Computed values

| Crystal | Space group | Theory | Mean net atomic charge of Gd from Bader analysis [e] | Mean net atomic charge of Y from Bader analysis [e] | Mean net atomic charge of S from Bader analysis [e] |
|---|---|---|---|---|---|
| GdY3S6 | P21/m, no. 11 | r2SCAN | 1.96 | 2.04 | -1.35 |